Calculated properties

[r2SCAN+rVV10] free-standing Hf0.5Zr0.5O2 slab (parent phase: polar orthorhombic Pca21, orientation: (111), cation layers: 8), both faces modified, each with 4 × (2 F replacing one O) per 45 Å² cell, Hf and Zr occupying alternate planes, polar along c (remark: not checked against measurements; the k-mesh can miss a band edge): Eea relative to the bulk conduction-band edge (negatively polarised face) = 5.25 eV